RPBE gives Cl substituting for Cu at the (211) twin boundary in θ-CuAl2 (one solute atom per 0.74 nm²) (remark: not checked against measurements; the solute relaxes over 1 Å off that site) a lowest segregation energy, referenced to a substitutional site in bulk CuAl2 (negative values favour segregation) of -0.67 eV.